NbPt3 [Pm-3m] was studied in HSE06, where its lowest Γ-point phonon frequency excluding acoustic modes (imaginary reported as negative) equals 105.7 cm-1.
Within r²SCAN, CuAgCrO4 [I-4] (remark: doubtful) is found to have a harmonic mean of the directional hole effective masses of 1.205 mₑ.
MgLa3Ru [Pm-3m] ((001) plane strained biaxially by +0.5%) was studied in PBEsol, where its density of electronic states g(E) within roughly 0.2 eV on either side of the Fermi level equals 0.945 states/eV per atom, its elastic strain energy equals 0.422 meV/atom and its avg. in-plane stress (+ = tension) equals 0.454 GPa.
K3MoO4 [I-43m] was studied in r²SCAN, where its cell volume per atom equals 18.2 Å³/atom.
Within PBEsol+DMFT, CoW [Pm-3m] (remark: not the ground state) is found to have a maximum dynamically screened moment of a d shell in the paramagnetic state of 0.702 μ_B, a largest instantaneous d-shell moment m_inst of 1.558 μ_B and a mass enhancement m*/m of 1.718.
Within r²SCAN, Rb2K2AgAuSb2 [Pm] is found to have a computed energy band gap of 1.37 eV.
hafnium titanate (HfTiO4) [P-42_1m] (+1.6% (001) biaxial strain, out-of-plane dimension fixed) was studied in HSE06, where its computed energy band gap equals 3.88 eV. Experiment gives HfTiO4 (orthorhombic, Pbcn) an optical gap of 3.42 eV (film, annealed, indirect allowed transition, XPS Hf:Ti 0.38:0.62, optical absorption).
PdIn2F5 [P4/mmm] ((001) plane strained biaxially by +2%) was studied in r²SCAN (remark: doubtful: the k-mesh, or the interpolation on it, may be too coarse), where its reflectance at 589 nm equals 3.846 %, its real part of the complex refractive index at 589 nm equals 1.464 and its absorption index k at 589 nm equals 0.137.